Ag2MgS4Si (space group I-42m, no. 121) by r2SCAN -> volume 21.7 Å³/atom
C7Ga8Zr (space group R-3m, no. 166) by HSE06 -> formation energy 0.29 eV/atom
GaO3Si (space group P-31m, no. 162) by r2SCAN -> shear modulus 80 GPa, Young's modulus 205 GPa
Ca3SO6 (space group R-3) by r2SCAN -> density 3.68 g/cm³, energy above competing phases 306 meV/atom, cohesive energy 5.04 eV/atom
Cu2Ga3Sr (space group Cmcm, no. 63) by r2SCAN -> formation energy -0.37 eV/atom
AsO6SbTl2 (space group R3, no. 146) by r2SCAN+rVV10 -> bulk modulus 43 GPa
CTiZr (space group F-43m, no. 216) by r2SCAN -> volume 15.5 Å³/atom
RhTa5 (space group Cmmm, no. 65) by r2SCAN -> density 15.96 g/cm³, energy above competing phases 16 meV/atom, cohesive energy 7.77 eV/atom, states at Fermi level 0.82 per eV per atom
Zr4Zn2O (space group C2/m), (20-3) surface by r2SCAN -> work function 3.61 eV
zinc-blende ZnSe (space group F-43m) by DD-r2SCANH with spin-orbit coupling -> calculated band gap 2.59 eV [experiment: band gap 2.67 eV (cubic, 300 K)]
Ga2SeS (space group P3m1) by G0W0@r2SCAN -> calculated band gap by G0W0 2.03 eV
MoS10Ta4 (space group Cm, no. 8) by r2SCAN+rVV10 -> exfoliation energy 22.92 meV/Å²
Sn2V (space group Fddd, no. 70) by PBEsol -> density 8.13 g/cm³, energy above competing phases -57 meV/atom, states at Fermi level 0.71 per eV per atom
FeNaO6Se2 (space group Pna2_1, no. 33), neutral missing iron atom by r2SCAN+U -> change of the net moment by a vacancy 6 μB
CuIn4Li (space group I4/mcm, no. 140) by r2SCAN -> magnetic moment 0.00 μB/atom
ScCoGa5 (space group P4/mmm), (112) surface by RPBE -> adsorption energy of H by RPBE -0.28 eV, adsorption energy of OH by RPBE -0.67 eV, adsorption energy of H less that of OH by RPBE 0.39 eV
In4Se3 (tetraindium triselenide) (space group Pnnm, no. 58) by HSEsol -> formation energy -0.51 eV/atom
Ca2Ga2GeO7 (space group P21), (100) surface by r2SCAN+rVV10 -> surface energy 1.18 J/m2
Co7Fe (space group Fm-3m, no. 225), isolated Cd solute atom by r2SCAN -> heat of solution of Cd 1.51 eV, heat of solution of Cd at saturation 1.51 eV, change of volume by one atom of Cd 7.6 Å³
MoZnAl2 (space group I4/mmm), (112) surface by r2SCAN -> surface energy 1.94 J/m2
BiLa4Pt2 (space group I-42d, no. 122) by r2SCAN -> magnetic moment 0.00 μB/atom
HfN4Zr2 (space group Cmcm, no. 63), interstitial chlorine atom by r2SCAN (remark: may include the filling of a band, with the framework broken) -> binding energy of one added Cl atom -1.52 eV
FeHf4Sn2 (space group I4/mcm, no. 140) by r2SCAN -> formation energy -0.24 eV/atom
Al20MoO48Y11 (space group F222, no. 22) by r2SCAN0 -> volume 10.6 Å³/atom
Mg2Co2I (space group P63/mmc), (0001) surface by r2SCAN -> work function 4.48 eV
Zn2ScSbO6 (space group R3) by r2SCAN+rVV10 -> shear modulus 85 GPa, Young's modulus 223 GPa
Ba2Bi4Cd3 (space group Cmce, no. 64) by r2SCAN+rVV10 -> shear modulus 19 GPa, Young's modulus 50 GPa
Cu7N16NaP8(102) surface (space group I-4, no. 82) by r2SCAN (remark: may be polar) -> surface energy 1.58 J/m2
KCdSb (space group P4/nmm) by HSE06 with spin-orbit coupling -> excess of the least direct gap over the band gap by HSE06 with spin-orbit coupling 0.00 eV, narrowing of HSE06's band gap by spin-orbit coupling 0.22 eV
NaS3Sn2(110) surface (space group Immm, no. 71) by RPBE -> surface energy 0.03 J/m2
normal spinel magnesium indium sulfide by r2SCAN -> formation energy -1.05 eV/atom
Ba2O4Th(111) surface (space group Pbam, no. 55) by r2SCAN -> surface energy 0.76 J/m2